{"formula": "a-InGaZnO4 obtained at a quenching rate of 270 K ps⁻¹", "case": "In atom (bonded to 6 O; 3.88 Å from the defect) at an O vacancy (charge +2; the missing O was bonded to 1 In, 1 Ga and 1 Zn; nearest metals In at 2.6 Å, Zn at 2.7 Å, Zn at 2.8 Å, Ga at 2.9 Å and In at 3.1 Å)", "xc": "r2SCAN", "remark": "not checked against measurements; a learned potential made the glass; includes a lasting rearrangement of the glass; without the cell's charged background, about 0.2 eV higher per unit of positive charge; with the core hole its sign may differ", "initial-state In 1s binding-energy shift (relative to its element's mean in the defect-free film) [eV]": 0.02, "initial-state In 1s binding-energy shift (relative to the same atom without the defect) [eV]": 0.31}